formula & space group & theory & static dielectric constant ε0 \\
\hline
rhombohedral YLuSe₂F₂ & R3̄m, no. 166 & PBE & 16.8 \\